Calculated properties

bare β-Si3N4(0001), N atom (bonded to 2 C, and to Si of the surface) of intact adsorbed pyridine, coverage 0.67 per nm² | r²SCAN on r²SCAN+rVV10 geometries (remark: the surface is metastable, as it has a lower form) | ground-state partial charge on N from Bader analysis -1.48 e | N Bader charge (core-hole state, incl. hole charge) -1.30 e | Bader electrons gained by the adsorbate upon core-hole creation (overestimates the charge transfer) 0.48